Formula & Symmetry & Theory & Volume magnetization μ0M [T] & Spin polarization at EF [%] \\
\hline
CeFe₃B₂ & Cmmm & r2SCAN meta-GGA & 0.46 & -53 \\
Sc₆Ir₇Al₁₆ & Fm3̄m & r2SCAN meta-GGA & 0.023 & 37 \\